DFT results

transition-state theory with Eckart tunneling on ωB97M-V//ωB97X-D3(BJ) predicts that the oxidative addition Ni(CO)$_3$(g) + CH$_3$CH$_2$I(g) → Ni(C$_2$H$_5$)I(CO)$_3$(g) (remark: this method missed its lab check on rates; may be far slower at low pressure; backside and radical paths weren't searched) has a high-pressure-limit log₁₀(reaction efficiency per collision) at 100 °C of -19.5, a high-pressure-limit log₁₀(reaction efficiency per collision) at 200 °C of -16.4, a high-pressure-limit log₁₀(reaction efficiency per collision) at 300 °C of -14.5 and a high-pressure-limit log₁₀(reaction efficiency per collision) at 400 °C of -13.1.